DFT results

Crystal & Theory & Remark & log10[k∞(200 °C)/s⁻¹] & log10[k∞(300 °C)/s⁻¹] & log10[k∞(400 °C)/s⁻¹] \\
\hline
gas-phase reaction SnCl3(OiPr) → SnHCl3 + Me2CO & transition-state theory on PBE0-D3(BJ) & not checked against measurements & -6.9 & -3.4 & -0.9 \\
the gas-phase reaction Sn(iPr)(NMe2)3 → SnH(NMe2)3 + propene & transition-state theory on CCSD(T)//PBE0-D3(BJ) & not checked against measurements & -20.6 & -14.6 & -10.4 \\
gas-phase reaction AsH2(SMe) → AsH + MeSH & transition-state theory on PBE0-D3(BJ) & not checked against measurements; the saddle lies below the separated products; the products need a change of spin & -5.8 & -2.4 & 0.0 \\
the gas-phase reaction TaF4(OEt) → TaF4(OH) + C2H4 & transition-state theory on r²SCAN-D4//PBE0-D3(BJ) & not checked against measurements & -10.0 & -5.9 & -3.0 \\
gas-phase reaction AsH2(NHtBu) → AsH + tBuNH2 & transition-state theory on ωB97M(2)//PBE0-D3(BJ) & not checked against measurements; the products need a change of spin & -7.5 & -3.8 & -1.3 \\
gas-phase reaction Hf(NEtMe)(OMe)3 → HfH(OMe)3 + MeN=CHMe & transition-state theory on ωB97M(2)//PBE0-D3(BJ) & not checked against measurements; the saddle lies below the separated products & -6.2 & -2.9 & -0.6 \\
gas-phase reaction AlMe2(OtBu) → AlMe2(OH) + Me2C=CH2 & transition-state theory on PBE0-D3(BJ) & not checked against measurements & -13.9 & -9.1 & -5.7 \\
gas-phase reaction Si(vinyl)F3 → SiHF3 + C2H2 & transition-state theory on ωB97M-V//PBE0-D3(BJ) & not checked against measurements & -28.7 & -21.3 & -16.1 \\